Compound  System  Theory  Remark  Result
reaction SiF(NH2)2(N(SiH3)2) + H2O → SiF(OH)(NH2)2 + SiH3(NHSiH3) in aqueous solution  1 M undissociated species in pure water, implicit solvent only  PBE0-D3(BJ)/SMD//B3LYP-D4  checked against only a few measurements  Gibbs free energy of reaction at 25 °C -36.4 kJ mol⁻¹
aqueous reaction Si(OH)3(C≡CH) + HF → C2H2 + SiF(OH)3  1 M undissociated species in pure water, implicit solvent only  DLPNO-CCSD(T)/CBS//B3LYP-D4 plus ωB97M-V/SMD solvation  checked against only a few measurements; the continuum hydrates HF too weakly  Gibbs free energy of reaction at 25 °C -102.0 kJ mol⁻¹
the aqueous reaction H2O + AlCl2(AsH2)(H2O) → AsH3 + AlCl2(OH)(H2O)  undissociated molecules at 1 mol/L in pure water, no explicit solvent  DLPNO-CCSD(T)/CBS//B3LYP-D4 plus ωB97M-V/SMD solvation  checked against only a few measurements  Gibbs free energy of reaction at 25 °C -80.0 kJ mol⁻¹
the aqueous reaction HF + H16O2Si10 (SMILES O[Si]1(O)[SiH]2[SiH2][SiH]3[SiH2][SiH]([SiH2]2)[SiH2][SiH]1[SiH2]3) → H17FO2Si10 (SMILES O[Si](O)(F)[SiH]1[SiH2][SiH]2[SiH2][SiH2][SiH2][SiH]([SiH2]2)[SiH2]1)  undissociated molecules at 1 mol/L in pure water, no explicit solvent  PBE0-D3(BJ)/SMD//B3LYP-D4  checked against only a few measurements; the continuum hydrates HF too weakly  Gibbs free energy of reaction at 25 °C -87.9 kJ mol⁻¹
reaction HF + SiH2(OH)(GeH3) → SiH2F(OH) + GeH4 in aqueous solution  1 M undissociated species in pure water, implicit solvent only  ωB97M-V/C-PCM//B3LYP-D4  checked against only a few measurements  Gibbs free energy of reaction at 25 °C -137.8 kJ mol⁻¹
reaction HF + GeH2(OH)(SiH3) → H2O + GeH2F(SiH3) in aqueous solution  1 M undissociated species in pure water, implicit solvent only  PBE0-D3(BJ)/SMD//B3LYP-D4  checked against only a few measurements; the continuum hydrates HF too weakly  Gibbs free energy of reaction at 25 °C -29.1 kJ mol⁻¹
reaction H2O + SiCl(OH)(OSiH3)2 → HCl + Si(OH)2(OSiH3)2 in aqueous solution  1 M undissociated species in pure water, implicit solvent only  ωB97M-V/SMD//B3LYP-D4  checked against only a few measurements  Gibbs free energy of reaction at 25 °C -13.1 kJ mol⁻¹; electronic reaction energy 1.4 kJ mol⁻¹
reaction HF + GeH2(OH)(SiH3) → H2 + GeHF(OH)(SiH3) in aqueous solution  1 M undissociated species in pure water, implicit solvent only  PBE0-D3(BJ)/SMD//B3LYP-D4  checked against only a few measurements; the continuum hydrates HF too weakly  Gibbs free energy of reaction at 25 °C -43.9 kJ mol⁻¹
reaction HF + Si(OH)2(SiH3)2 → SiF(OH)2(SiH3) + SiH4 in aqueous solution  1 M undissociated species in pure water, implicit solvent only  r2SCAN-D4/SMD//B3LYP-D4  checked against only a few measurements; the continuum hydrates HF too weakly  Gibbs free energy of reaction at 25 °C -158.7 kJ mol⁻¹
forward reaction of the aqueous equilibrium H2O2 + [Si(OH)3(SiH2BH3)]⁻ ⇌ H2O + [Si(OH)3(OSiH2BH3)]⁻  1 M undissociated species in pure water, implicit solvent only  DLPNO-CCSD(T)/CBS//B3LYP-D4 plus ωB97M-V/SMD solvation  checked against only a few measurements  Gibbs free energy of reaction at 25 °C -555.6 kJ mol⁻¹
reaction HF + Ge(OH)3(OGeH3) → GeH3(OH) + GeF(OH)3 in aqueous solution  1 M undissociated species in pure water, implicit solvent only  r2SCAN-D4/SMD//B3LYP-D4  checked against only a few measurements; the continuum hydrates HF too weakly  Gibbs free energy of reaction at 25 °C -26.0 kJ mol⁻¹
reaction HF + Ge(OH)3(SnH3) → GeF(OH)3 + SnH4 in aqueous solution  1 M undissociated species in pure water, implicit solvent only  LC-ωPBE-D3(BJ)/SMD//B3LYP-D4  checked against only a few measurements; the continuum hydrates HF too weakly  Gibbs free energy of reaction at 25 °C -19.7 kJ mol⁻¹